Computed values

With r2SCAN meta-GGA, we obtain for Ga4La3 in No. 71 a cell volume per atom of 26.3 Å^3/atom.